First-principles data

Crystal  Symmetry  System  Functional  Remark  Dipole moment per step-edge period μ_step (positive for a work function decrease) [D]
Co  Fm-3m  A step (close-packed, with a square microfacet) on the (111) surface, unreconstructed, one layer high, from the vicinal (112) surface with terraces 5.7 Å wide  r2SCAN+rVV10 on rescaled PBEsol geometries  such dipoles came out smaller than the few measured ones  0.201